Simulation summary

According to strained cells' levels (r2SCAN, without spin-orbit coupling), Tl2SiSe3 (space group P-1) has a deformation potential Ξ of the conduction band of 0.6 eV.
According to strained cells' levels (r2SCAN, without spin-orbit coupling), MgBeSn2As4 (space group I-4) has a deformation potential Ξ of the conduction band of 2.8 eV.
According to strained cells' levels (r2SCAN, without spin-orbit coupling), Pb2TeSe (space group R-3m) has a deformation potential Ξ of the conduction band of 2.4 eV.
According to strained cells' levels (r2SCAN, without spin-orbit coupling), chalcopyrite ZnSiSb2 has a deformation potential Ξ of the conduction band of 3.3 eV.
According to strained cells' levels (r2SCAN, without spin-orbit coupling), CdGaSbTe (space group R3m) has a deformation potential Ξ of the conduction band of 6.8 eV.
At the strained cells' levels (r2SCAN, without spin-orbit coupling) level, AgZnInTe3 (space group C222) (temperature: 900, bands: hse06, carriers: electrons, doping: 19) shows a deformation potential Ξ of the conduction band of 5.2 eV.
At the strained cells' levels (r2SCAN, without spin-orbit coupling) level, rock-salt RbBr (space group Fm-3m) shows a deformation potential Ξ of the conduction band of 1.5 eV.
According to strained cells' levels (r2SCAN, without spin-orbit coupling), Bi4In2S9 (space group P-3c1) has a deformation potential Ξ of the conduction band of 3.1 eV.
At the strained cells' levels (r2SCAN, without spin-orbit coupling) level, MgBeGe2As4 (space group I-4) (temperature: 900, bands: hse06, carriers: electrons, doping: 19) shows a deformation potential Ξ of the conduction band of 2.3 eV.
According to strained cells' levels (r2SCAN, without spin-orbit coupling), MgTe (space group F-43m) (temperature: 600, bands: hse06, carriers: electrons, doping: 19) has a deformation potential Ξ of the conduction band of 3.4 eV.
At the strained cells' levels (r2SCAN, without spin-orbit coupling) level, CaHfN2 (space group R-3m) shows a deformation potential Ξ of the conduction band of 5.0 eV.
According to strained cells' levels (r2SCAN, without spin-orbit coupling), Cu2HgSiTeS3 (space group Cm) has a deformation potential Ξ of the conduction band of 4.4 eV.
According to strained cells' levels (r2SCAN, without spin-orbit coupling), CuGa3As2Te2 (space group P-4m2) has a deformation potential Ξ of the conduction band of 7.3 eV.
At the strained cells' levels (r2SCAN, without spin-orbit coupling) level, Cu2ZnSiSe2S2 (space group Pc) (temperature: 600, bands: hse06, carriers: electrons, doping: 19) shows a deformation potential Ξ of the conduction band of 7.0 eV.
According to strained cells' levels (r2SCAN, without spin-orbit coupling), Mg5SeS4 (space group R-3m) (temperature: 900, bands: hse06, carriers: electrons, doping: 19) has a deformation potential Ξ of the conduction band of 1.2 eV.
According to strained cells' levels (r2SCAN, without spin-orbit coupling), CdAlAsSe (space group R3m) has a deformation potential Ξ of the conduction band of 5.6 eV.
At the strained cells' levels (r2SCAN, without spin-orbit coupling) level, baddeleyite (ZrO2) shows a deformation potential Ξ of the conduction band of 1.6 eV.
At the strained cells' levels (r2SCAN, without spin-orbit coupling) level, PbAl2Te4 (space group P4/nbm) shows a deformation potential Ξ of the conduction band of 2.0 eV.
According to strained cells' levels (r2SCAN, without spin-orbit coupling), Zn2Sn2Sb3P (space group C2) has a deformation potential Ξ of the conduction band of 4.8 eV.
At the strained cells' levels (r2SCAN, without spin-orbit coupling) level, CuGaSeS (space group I212121) shows a deformation potential Ξ of the conduction band of 6.9 eV.
At the strained cells' levels (r2SCAN, without spin-orbit coupling) level, chalcopyrite LiInTe2 shows a deformation potential Ξ of the conduction band of 2.7 eV.
At the strained cells' levels (r2SCAN, without spin-orbit coupling) level, PbIn2S4 (space group Pnma) shows a deformation potential Ξ of the conduction band of 2.3 eV.
According to strained cells' levels (r2SCAN, without spin-orbit coupling), Cd4GeS6 (space group Cc) has a deformation potential Ξ of the conduction band of 1.6 eV.
According to strained cells' levels (r2SCAN, without spin-orbit coupling), Cs2AgBiCl6 double perovskite (space group Fm-3m) has a deformation potential Ξ of the conduction band of 2.7 eV.